With DFT (r2SCAN), we obtain for Nb5Sn (Cmmm) a shear modulus of 54 GPa and a Young's modulus of 147 GPa.